Task: estimate the LDA against the same structure relaxed again result for GaZnLa (P6$_{3}$/mmc) (compare: structure).
Answer: LDA energy above the lower-energy polymorph in the trial report 27 meV atom⁻¹